Calculated properties

Q: What does DFT (PBEsol) give for ordered W$_{0.75}$Mo$_{0.25}$O$_{3}$ (space group Pmm2, orthorhombic) (-1.5% uniaxial strain along [001])?
A: The total energy per atom referenced to zero strain is 2.149 meV atom⁻¹ and the uniaxial tensile stress (negative in compression) is -3.179 GPa.